Computed values

Formula	Space group	System	Method	Density of states within about 0.4 eV of the Fermi level [states/eV per atom]
orthorhombic NbWMo2S8	Pmm2	under +3% shear between [100] and [001]	r2SCAN+rVV10	0.269